Q: What does PW6B95-D3(BJ)//ωB97X-D3(BJ) give for the reactant-complex minimum on the gas-phase potential energy surface for the protolysis NbBr5 + (CH3)2NNH2 → Nb(CH3N(CH3)NH)Br4 + HBr (total electron spin 0) (remark: not checked against measurements)?
A: The enthalpy at 298 K relative to the separated reactants is -102.2 kJ/mol.